## α-Al2O3 with a hydroxylated (0001) facet carrying terminal OH at 5.1 nm⁻² and bridged OH at 5.1 nm⁻²
HSE06 ΔSCF on r²SCAN+rVV10 geometries results
bulk-like O 1s binding energy at about 6 Å depth (vacuum-level reference, calibrated using one measured line): 536.49 eV

## hydroxylated monoclinic ZrO2(-111), with 4.5 bridging OH per nm², surface O atom (bonded to 2 H and Zr; donating 2 H bonds to O; 0.6 Å above the adsorbate-free surface's top heavy atom) beside reacted HCOOH (split into CHO2 (on Zr) and H (on O)), coverage 0.75 per nm²
HSE06 ΔSCF on r²SCAN+rVV10 geometries results
remark: its lab check passed, but had no case like this; other products may be lower
O 1s XPS peak position on a binding-energy scale zeroed at the adsorbate-free surface's vacuum level and calibrated with one measured line: 537.98 eV
O 1s chemical shift referenced to the substrate's own O 1s line: 3.35 eV

## α-cristobalite SiO2(101) with 4.9 single silanols per nm², O atom (in Cl2OV; bonded to V; accepting an H bond from O) of the adsorbed product of the step O-H* + VOCl3 → O-VOCl2* + HCl, coverage 0.61 per nm²
PBEsol ΔSCF on r²SCAN+rVV10 geometries results
remark: its lab check passed, but had no case like this; the product may have lower forms
O 1s XPS peak position on a binding-energy scale zeroed at the adsorbate-free surface's vacuum level and calibrated with one measured line: 537.72 eV
O 1s chemical shift referenced to the substrate's own O 1s line: -0.23 eV

## 4H-SiC(0001) surface whose top silicon atoms each carry one chemisorbed OH, surface O atom (bonded to H and Si, and to B of the adsorbate; donating an H bond to O; level with the adsorbate-free surface's top heavy atom) beside intact adsorbed BF3, surface coverage 1.02 nm⁻²
r²SCAN ΔSCF on r²SCAN+rVV10 geometries results
remark: its lab check passed, but had no case like this; an idealized termination
O 1s XPS peak position on a binding-energy scale zeroed at the adsorbate-free surface's vacuum level and calibrated with one measured line: 537.91 eV

## Mo(110), with half a layer of O in threefold hollows (2×1), O atom (bonded to Ru) of intact adsorbed RuO4, coverage 0.89 per nm²
RPBE ΔSCF on r²SCAN+rVV10 geometries results
remark: its lab check passed, but had no case like this; partly dissociated, with a bond stretched by over 18%; at best metastable, as a reacted form is lower; a bond of the surface opens
O 1s core-level binding energy (CLBE, Fermi-level reference, aligned to one measured peak): 530.46 eV

## clean RuAl(110), O atom (bonded to H and C, and to Ru of the surface) of intact adsorbed MeOH, surface coverage 1.00 nm⁻²
PBEsol ΔSCF on r²SCAN+rVV10 geometries results
remark: its lab check passed, but had no case like this
O 1s core-level binding energy (CLBE, Fermi-level reference, aligned to one measured peak): 533.38 eV

## hydroxylated monoclinic HfO2 (-111) facet with 2.3 terminal OH and 2.3 μ-OH groups per nm², surface O atom (bonded to 3 Hf, and to Hf of the adsorbate; 1.3 Å below the adsorbate-free surface's top heavy atom) beside reacted HfI4 (split into HfI3 (on Hf and O) and I (on Hf)), surface coverage 0.76 nm⁻²
HSE06 ΔSCF on r²SCAN+rVV10 geometries results
remark: its lab check passed, but had no case like this; other products may be lower
O 1s XPS peak position on a binding-energy scale zeroed at the adsorbate-free surface's vacuum level and calibrated with one measured line: 535.45 eV
O 1s chemical shift referenced to the substrate's own O 1s line: 0.26 eV

## bare Cu(111) surface, O atom (bonded to S, and to 2 Cu of the surface) of intact adsorbed SO2, surface coverage 1.14 nm⁻²
PBEsol ΔSCF on r²SCAN+rVV10 geometries results
O 1s core-level binding energy (CLBE, Fermi-level reference, aligned to one measured peak): 530.50 eV

## amorphous InGaZnO4 with 6.9 OH groups/nm², O atom (in HMoO3; bonded to Mo; accepting an H bond from O) of the adsorbed product of the step O-MoO2Cl* + H2O → O-MoO2(OH)* + HCl (earlier: MoO2Cl2 binds at O-H and loses Cl as HCl), surface coverage 0.86 nm⁻²
r²SCAN ΔSCF on r²SCAN+rVV10 geometries results
remark: its lab check passed, but had no case like this; one small patch, and a learned potential made the glass; the surface is metastable, as it has a lower form; the product may have lower forms
O 1s XPS peak position on a binding-energy scale zeroed at the adsorbate-free surface's vacuum level and calibrated with one measured line: 536.03 eV
O 1s chemical shift referenced to the substrate's own O 1s line: 1.48 eV
O 1s CLS in the initial-state approximation, relative to the substrate peak: 1.24 eV
ΔBE_final(O 1s) vs. substrate peak: 0.24 eV

## adsorbate-free Y2O3(111) in the bixbyite structure, O atom (in C2H3O2; bonded to C, and to Y of the surface) of reacted acetic acid (split into C2H3O2 (on Y) and H (on O)), surface coverage 0.52 nm⁻²
PBEsol ΔSCF on r²SCAN+rVV10 geometries results
remark: its lab check passed, but had no case like this; other products may be lower
O 1s XPS peak position on a binding-energy scale zeroed at the adsorbate-free surface's vacuum level and calibrated with one measured line: 536.88 eV
O 1s chemical shift referenced to the substrate's own O 1s line: 2.83 eV

## (2×2)-O/Ru(0001) (0.25 ML, hcp hollow), surface O atom (bonded to Ru, and to Si of the adsorbate; 0.9 Å above the adsorbate-free surface's top heavy atom) beside reacted SiBr4 (split into Br2Si (on O and Ru) and 2 × Br (on Ru)), surface coverage 0.99 nm⁻²
RPBE ΔSCF on r²SCAN+rVV10 geometries results
remark: its lab check passed, but had no case like this; other products may be lower
O 1s core-level binding energy (CLBE, Fermi-level reference, aligned to one measured peak): 529.24 eV

## bare C54-phase TiSi2(001), O atom (bonded to H and C, and to Ti of the surface) of intact adsorbed EtCOOH, surface coverage 0.64 nm⁻²
RPBE ΔSCF on r²SCAN+rVV10 geometries results
remark: its lab check passed, but had no case like this; the thin slab distorts; the surface is metastable, as it has a lower form; a bond of the surface opens
O 1s core-level binding energy (CLBE, Fermi-level reference, aligned to one measured peak): 533.74 eV

## SiO2 film on (1-100)-oriented 4H-SiC, mean line of the regular O atoms inside the amorphous SiO2 in a stack
HSE06 ΔSCF results
remark: one small model of the interface
binding-energy separation between the O 1s core level and the 4H-SiC VBM (calibrated with one measured line): 530.67 eV

## clean AlN(10-10), O atom (bonded to H and C; donating an H bond to N) of intact adsorbed acetic acid, surface coverage 1.08 nm⁻²
HSE06 ΔSCF on r²SCAN+rVV10 geometries results
remark: its lab check passed, but had no case like this; at best metastable, as a reacted form is lower
O 1s XPS peak position on a binding-energy scale zeroed at the adsorbate-free surface's vacuum level and calibrated with one measured line: 536.25 eV

## clean MgO(100), O atom (bonded to C, and to Mg of the surface; O-C 1.16 Å, O-surface Mg 2.35 Å; one of 2 alike) of intact adsorbed W(CO)6, surface coverage 0.71 nm⁻²
r²SCAN ΔSCF on r²SCAN+rVV10 geometries results
remark: its lab check passed, but had no case like this
O 1s XPS peak position on a binding-energy scale zeroed at the adsorbate-free surface's vacuum level and calibrated with one measured line: 537.41 eV
O 1s chemical shift referenced to the substrate's own O 1s line: 3.53 eV
O 1s CLS in the initial-state approximation, relative to the substrate peak: 3.77 eV
ΔBE_final(O 1s) vs. substrate peak: -0.24 eV

## TiN(001)/monoclinic HfO2(010)/TiN(001) capacitor, O atom (bonded to 3 Hf at 2.08 to 2.12 Å; 3.1 Å from the defect's centre; 4.3 Å into the monoclinic HfO2(010) from the electrode's outer plane) at N on O's site (4.3 Å into the monoclinic HfO2(010) from the electrode's outer plane) in a stack
LAK ΔSCF on r²SCAN geometries results
remark: atoms' shifts narrowly missed their lab check; one small model of the interface; the stack has a lower, rebuilt form; includes a wider rearrangement of the stack; the oxide's binding energies are probably too high
O 1s core-electron binding energy (CEBE) from the Fermi level, with one-line calibration to experiment: 531.81 eV